* HfZrSe4 [C2/m]: r2SCAN+rVV10 calculated band gap 0.40 eV
* Cu2Sb-type manganese aluminum germanide [P4/nmm, #129], (100) surface, d_slab = 7.7 Å: PBEsol net moment 0.76 μB per atom
* YPtBi [F-43m], neutral Pt-on-Bi antisite, 24-atom cell, from the pure elements: LDA defect formation energy 2.01 eV
* Pb6SeTe5 [P-3m1, #164], (10-10) surface, d_slab = 7.8 Å: r2SCAN ionization potential 4.92 eV
* YAgMg [P-62m, #189]: r2SCAN+rVV10 density of states within about 0.4 eV of the Fermi level 0.820 states/eV per atom
* Hg2MnReO6 [Fm-3m, #225]: PBE (remark: not the ground state) net moment 0.40 μB per atom
* CdZnNBr [R3m, #160], (11-20) surface, d_slab = 5.2 Å: SCAN electron affinity 4.31 eV
* Pb2CaWO6 [I4/m, #87]: PBEsol (remark: doubtful) mean electron mass 0.81 electron masses
* wurtzite cadmium selenide [P63mc, #186], substitutional Mg impurity at the Cd site (MgCd), 1 in every 18 substituted: WC calculated widest gap near the Fermi level 0.639 eV, calculated gap between filled and empty levels 0.639 eV [lab value: undoped CdSe (P63mc): band gap = 1.74 eV (300 K)]
* CrTaC2 [P-6, #174]: PET-OMat-S (machine-learned potential) elastic constant C44 125.6 GPa, highest zone-centre vibration of the computed cell 764.2 cm⁻¹, Poisson's ratio (Hill average) 0.347, longitudinal speed of sound in a polycrystal 6.515 km/s, transverse speed of sound in a polycrystal 3.152 km/s, elastic Debye temperature 480.4 K
* zinc-blende SiGe, (110) surface, hydrogen-terminated film, 3.9 Å thick: HSE06@PBE ionization potential 5.39 eV
* PbAl2HfO6 [P-3m1, #164], (11-20) surface, d_slab = 5.2 Å: LDA electron affinity 3.08 eV
* In3Ga2As3Sb2 [Cm, #8], neutral Sb-site vacancy (VSb) (next to 4 In), 30-atom supercell, elemental reference states: PBE defect formation energy 1.36 eV
* B2CSe, 2D sheet: revTPSS (remark: doubtful) ionization potential 3.87 eV
* aktashite (Cu6Hg3As4S12): SevenNet-l3i5+D3(BJ) (machine-learned potential) energy of formation -0.25 eV per atom
* GeSb2Te4 (GST124) [R-3m, #166], substitutional Si impurity at the Sb site (SiSb), 1 in every 8 substituted: r2SCAN (remark: doubtful: it includes the strain energy of another functional's geometry) substitution energy 0.40 eV